Simulation summary

At the LDA + Kubo-Greenwood on PBEsol geometries level, Ru36Si54N10 in the amorphous state (simulated melt quench, clamped nuclei) (remark: the same calculation in r2SCAN missed its lab check on glasses; the true value may be far higher, owing to localization; glasses richer in Si come out far too low; quenched so fast that a real film may be bonded otherwise; a learned potential made the glass) shows a residual electrical resistivity of 663 micro-ohm cm.